According to PBE, Ba2AlTaO6 (Fm-3m) has a bulk modulus B of 160 GPa. At the PBE+D3(BJ) level, TiF2Br2 (Cmmm) (-0.8% biaxial strain in the (010) plane) shows a computed energy band gap of 0.49 eV. At the PBEsol level, Ni4FePt3 (I4/mmm) shows an E_f of -0.11 eV/atom. At the r2SCAN level, ordered Sn0.5Ge0.5N (Ima2) (-0.75% biaxial strain in the (001) plane) shows a computed energy band gap of 0.90 eV. At the PBEsol level, RuNiSi2 (P21) (+2% uniaxial strain along [010]) shows a volume of 12.0 Å³ per atom. At the PBEsol level, ZrGeSi4N8 (F-43m) shows a lattice constant a of 8.085 Å, a mass density of 4.880 g/cm³ and a mean nearest-neighbour distance of 1.899 Å. At the PBEsol level, Fe6AgNi (P-6m2) shows an electronic density of states near the Fermi level (within about 0.2 eV) of 1.519 states/eV per atom, a near-E_F spin polarization of 15.60 % and a highest spin magnetic moment among all atomic sites of 1.802 Bohr magnetons. According to PBE, ScPb2NbO6 (Pmm2) (-4.5% biaxial strain in the (010) plane) (remark: doubtful) has a m_e* of 0.93 mₑ.